[PBE+D3(BJ)] GeSiCSn (P3m1), (11-20) surface, 5.6 Å film (remark: doubtful: it includes the strain energy of another functional's geometry): surface energy = 1.20 J/m2
[PBE+D3] Al3PAs2 (P3m1), (11-20) surface, 8.0 Å film: ionization energy = 5.47 eV
[PBE] CoNiAl2(1 0 0) surface (I4/mmm), 6.1 Å thick layer: mean distance to the nearest neighbour = 2.452 Å, distance between the film's outermost nuclei = 4.323 Å, shortest distance between two atoms = 2.402 Å
[MACE-MPA-0 (machine-learned potential)] In2YAlN4 (Pm), Pb substituting for Y, 1 in 4: substitution energy = 4.43 eV
[r2SCAN+D3(BJ)-ATM] Na6S5O (P31m), neutral missing sodium atom (VNa) (11-fold site), 36-site supercell, all Δμ = 0 relative to the elemental phases: defect formation energy = 2.51 eV
[PET-OMat-S (machine-learned potential)] B3NP2(1 0 0) surface (Imm2), 7.5 Å thick layer: surface energy = 1.14 J/m2
[SevenNet-l3i5+D3(BJ) (machine-learned potential)] Na6AgAuO2 (Fm-3m): bulk modulus = 35 GPa
[LDA] CaBe2Ge2-type CeIr2Si2: lattice constant a = 4.099 Å, lattice constant c = 9.765 Å